Within HSE06, a Si atom (bonded to 1 H at 1.50 Å and 4 O at 1.68 to 1.76 Å; bonded to the added H; 3.2 Å into the amorphous SiO2 from the interface) at interstitial H (charge -1; 4.5 Å into the amorphous SiO2 from the interface) in a stack of SiO2-covered Si(001) (model #3) (remark: one small model of the interface) is found to have an IAO partial charge on Si in the ground state of 1.53 e.

Within rev-vdW-DF2, Br substituting for one Mo atom at a depth of 0.7 Å in Mo(111) (bromine relaxes away from the ideal site) (remark: this method missed its lab check on pure metals) is found to have an E_sub (Br from HBr(g) − ½H2(g), Mo to Mo(s)) of -1.16 eV and a segregation energy relative to the equivalent site 5.2 Å below the surface (negative if this site is favored) of -4.89 eV.